DFT results

According to GGA-PBEsol, Cs2RuF6 [No. 164] has a minimum optical phonon frequency ω_min at the Γ point (imaginary modes negative) of 51.56 1/cm. At the MACE-MPA-0 (machine-learned potential) level, Ce2FeNiN [No. 123] shows a minimum optical phonon frequency ω_min at the Γ point (imaginary modes negative) of -71.62 1/cm. At the PET-OMat-S (machine-learned potential) level, Pb6CdTe7 [I4/mmm] shows a minimum optical phonon frequency ω_min at the Γ point (imaginary modes negative) of -50.41 1/cm. At the PET-OMAD-S+D3(BJ) (machine-learned potential) level, C8H6O4 [No. 2] shows a minimum optical phonon frequency ω_min at the Γ point (imaginary modes negative) of 72.62 1/cm. At the HSE level, La2TiZnTa2O2 [No. 115] shows a minimum optical phonon frequency ω_min at the Γ point (imaginary modes negative) of 23.33 1/cm. At the PET-OMat-S (machine-learned potential) level, MnPt2Sb [Fm-3m] shows a minimum optical phonon frequency ω_min at the Γ point (imaginary modes negative) of 48.56 1/cm. At the HSE level, RbCN [No. 59] shows a minimum optical phonon frequency ω_min at the Γ point (imaginary modes negative) of 40.48 1/cm. According to BEEF-vdW, ordered LaCd0.5Zn0.5SbO [No. 115] has a minimum optical phonon frequency ω_min at the Γ point (imaginary modes negative) of 43.14 1/cm.